Computed values

reaction RuF2(NH2)(g) + e⁻ → RuF(NH2)⁺(g) + F⁻(g) + e⁻ by ωB97M-V//ωB97X-D3(BJ) (remark: not checked against measurements; a ground state's spin is unsure) => 0 K thermochemical limit for the reaction 9.35 eV
zinc-blende SiGe (F-43m), Ga on Si's site, an ordered alloy, in its lowest form at each charge by HSE (remark: not checked against measurements) => relaxation volume of the defect with charge -1, electron chemical potential at the VBM 3.6 Å³, V_rel (q = -1, EF = CBM) 6.4 Å³, change in formation energy per unit tensile biaxial strain in the (001) plane for charge state -1 with the Fermi level at the valence band maximum -25 meV/%, rate of change of formation energy with axial tensile strain, stress applied along [110] only, charge -1, electron chemical potential at the valence band maximum -12 meV/%
amorphous In-Ga-Zn oxide (In:Ga:Zn = 1:1:2), Ga atom (neighbours O at 1.85, 1.85, 1.88 and 1.89 Å; nearest metal Ga at 2.74 Å; 5.07 Å from the defect) at an O vacancy (charge +1; the missing O was bonded to 1 In, 1 Ga and 2 Zn; nearest metals In at 1.8 Å, Zn at 2.4 Å, Zn at 2.4 Å, Ga at 2.7 Å and Zn at 3.4 Å) by LAK on r2SCAN geometries (remark: a learned potential made the glass; this form is never the stable one in HSE06) => s contribution to the local spin moment in the PAW sphere 0.002 electrons, atomic p spin population (PAW sphere) 0.004 electrons, net spin of d character in the atom's projector augmented-wave sphere 0.001 electrons
hafnium silicate (I41/amd, no. 141), copper diffusing interstitially, path: the lowest for long-range travel along one line, charge +2 by HSE (remark: the supercell may bias an open shell's anisotropy; not checked against measurements) => slope of migration energy vs. tensile biaxial strain in the (001) plane -31 meV/%, strain coefficient of the migration energy under uniaxial tension along [100] -15 meV/%
gas-phase reaction GeCl3(NEt2) → GeCl2(NEt2) + Cl by ωB97M(2)//PBE0-D3(BJ) => DH_298 (bond dissociation enthalpy) 373.3 kJ mol⁻¹
organosilicate glass (SiCOH) with one methyl group to each Si (modelled as Si22C22O33H66), one triplet O2 molecule, at one cell's lowest site, centred 1.1 Å from the nearest atom of the undisturbed glass, closest contact O to H 2.60 Å, at rest by r2SCAN+rVV10 (remark: the glass is a bond-switching model; the search can miss sites where the gas takes an electron or reacts) => net charge of the molecule from Bader analysis -0.02 e, spin population on the molecule normalised to that of the free molecule 0.99, bond length of the molecule 1.223 angstrom, max. atomic displ. (host atoms) 3.23 angstrom, glass strain energy 0.03 eV
second transition state in the aqueous cleavage of the Ga-O bond of [Ga(OH)3-OSi(OH)3]⁻ (a cluster model of a silicate of Ga) by HF2⁻, 3 further explicit waters, etchant at 1 mol/L, a path on which the metal first binds the new group; at this point: Ga-F forms by ωB97M-V/SMD//B3LYP-D4 (remark: continuum solvation is poor at so high a charge) => Wiberg bond index of the Ga–O bond to the leaving group 0.58, IAO-derived charge of the gallium center 1.34 e, partial charge on the leaving oxygen from intrinsic atomic orbital analysis -1.02 e, Wiberg bond index (WBI) for the incipient Ga–F bond 0.09
dissociative electron capture by gaseous BCl2(O2CH) to give BCl(O2CH)⁻ and atomic chlorine by ωB97M-V//ωB97X-D3(BJ) (remark: not checked against measurements) => 0 K thermochemical limit for the reaction 3.12 eV
molybdenum disilicide (I4/mmm, no. 139), oxygen interstitial (O_i) by r²SCAN (remark: not checked against measurements) => ΔEf relative to the most stable O site (Mo-rich limit set by E_f = 0 for a native defect) 1.33 eV, ΔEf relative to the most stable O site (Si-rich limit set by E_f = 0 for a native defect) 3.41 eV, defect formation energy relative to the lowest-energy O site, with chemical potentials halfway between their extremes 0.46 eV
reaction NH2* + O* → NH* + OH* on Al-terminated γ-TiAl(110) by rev-vdW-DF2 (remark: not checked against measurements) => ΔrE for separately adsorbed species 0.72 eV
180° (100) domain wall of tetragonal Pb0.500Sr0.500TiO3, 180-site random alloy, single realization by LDA on r2SCAN+rVV10 geometries (remark: not checked against measurements) => domain-wall energy 56 mJ/m²
CH2CCHCCH2 on the Al/Ni-terminated (110) surface of NiAl by optB88-vdW//rev-vdW-DF2 (remark: the same calculation in rev-vdW-DF2 missed its lab check) => E_f (vs. CH4(g), H2(g)) 5.79 eV
diamond cubic silicon (Fd-3m, no. 227), zinc at a substitutional site complexed with a copper interstitial (Zn_Si–Cu_i), charge +1, spin 1, about C3v symmetry, nucleus: Si with 1 Zn at 2.27 Å and 3 Si at 2.33 Å, 4.11 Å from the atom with the most spin by r2SCAN on HSE06 geometries (remark: the ground state is unsure; probably depends on the cell's size; the isotropic part lacks core polarization) => ²⁹Si isotropic hf coupling (Axx + Ayy + Azz)/3 2.93 MHz, ²⁹Si anisotropic hyperfine parameter b (with A∥ = a + 2b) 0.90 MHz
(001)-(2×1) surface of Ge, clean away from the reaction site, reaction H* + H* → H2(g) (recombinative desorption) at the two atoms of one dimer (Ge-H and Sn-H), 2.56 nm² supercell by rev-vdW-DF2//r2SCAN+rVV10 (remark: not checked against measurements; the surface rearranged as it relaxed) => energy of reaction to the separated products 0.46 eV, ΔEr to the adsorbed product state, prior to desorption 0.39 eV, E_des of the gaseous product 0.07 eV
bcc W(110) roughened by a half-monolayer strip of its own atoms between two straight steps, step edges separated by terraces of approximately 12.9 Å, cell area in the surface plane 71 Å² by r2SCAN + Boltzmann transport (remark: this method missed its lab check) => diffuse scattering fraction 1 - p (0 for specular scattering) 0.512, ⟨Δρ·d⟩ per surface, average over current directions, thick film 7.44 μΩ cm nm, Δρ∥·t per surface in the large-thickness limit (current parallel to the steps, along [1-1-1]) 5.34 μΩ cm nm, Δρ·d per surface (thick-film limit, current along [1-12], across the steps) 9.54 μΩ cm nm
HfZrO4 (Pc), interstitial H next to interstitial O, polar orthorhombic phase, Hf and Zr in alternate (001) planes, charge 0, spin 1/2, about C1 symmetry by r2SCAN on HSE06 geometries (remark: this charge is never the stable one) => total hydrogen spin population 0.00 electrons, total hafnium spin population -0.01 electrons, total oxygen spin population 1.02 electrons, total zirconium spin population -0.01 electrons